Computed values

According to PBEsol ΔSCF on r2SCAN+rVV10 geometries, a Cl atom (bonded to Hf, and to C of the surface) of intact adsorbed HfCl4 on bare diamond(100), with symmetric dimers (2×1) (coverage 0.99 per nm²) (remark: its lab check passed, but had no case like this; a lower magnetic state wasn't used) has a core-level Cl 2p3/2 binding energy (from the vacuum level of the adsorbate-free surface, calibrated to one measured line) of 205.78 eV.